Simulation summary

Compound, Symmetry, Case, Functional, Result
Pd5Sn2, Ibam, "(010) surface, 12.5 Å film", PBEsol, calculated bandgap energy 0.00 eV
Ca2MgIn6, -, "(10-10) film, about 11 Å thick (on the ordered crystal's own axes)", PBEsol, work function Φ 3.54 eV